Simulation summary

At the Boltzmann equation in r2SCAN level, Ti2NbTl (space group P4/mmm) (temperature: 300) (remark: without scattering by electrons; metallic, and in good metals electrons carry most of the heat; the lattice part leaves out scattering by electrons, so may be too high) shows a directionally averaged lattice thermal conductivity κL at room temperature from the r2SCAN phonon BTE of 7.92 W/m-K, a smallest eigenvalue of the κL tensor at room temperature (r2SCAN-BTE) of 4.82 W/m-K and a ratio of maximum to minimum directional lattice thermal conductivity at room temperature from the Boltzmann transport equation with the r2SCAN functional of 1.96.
According to Boltzmann equation in r2SCAN+rVV10, samarium hafnium fluoride (SmHfF₇) (space group P2₁) (temperature: 300) has a directionally averaged lattice thermal conductivity κL at room temperature from the r2SCAN phonon BTE of 1.07 W/m-K, a smallest eigenvalue of the κL tensor at room temperature (r2SCAN-BTE) of 1.01 W/m-K, a ratio of maximum to minimum directional lattice thermal conductivity at room temperature from the Boltzmann transport equation with the r2SCAN functional of 1.10, an average phonon broadening relative to mode frequency at room temperature from the BTE with the r2SCAN functional of 6.10 % and a wave-like tunneling fraction of the lattice thermal conductivity at room temperature from the Boltzmann transport equation with r2SCAN of 45.00 %.
According to Boltzmann equation in r2SCAN, NiCoS4 (space group P21/c) (temperature: 300) (remark: without scattering by electrons or spins; metallic, and in good metals electrons carry most of the heat; the lattice part leaves out scattering by electrons, so may be too high) has a directionally averaged lattice thermal conductivity κL at room temperature from the r2SCAN phonon BTE of 10.81 W/m-K, a smallest eigenvalue of the κL tensor at room temperature (r2SCAN-BTE) of 10.08 W/m-K and a ratio of maximum to minimum directional lattice thermal conductivity at room temperature from the Boltzmann transport equation with the r2SCAN functional of 1.18.